First-principles data

chalcopyrite silver aluminium telluride, +2.25% biaxial strain in the (001) plane; SevenNet-l3i5+D3(BJ) (machine-learned potential); E(ε) − E(0): 3.011 meV/atom; average in-plane stress (tensile positive): 0.716 GPa
InGaAl2AsP2Sb (space group Pm); GGA-PBEsol (remark: doubtful: the gap is so narrow that the bands may be inverted); electron band mass: 0.13 m_0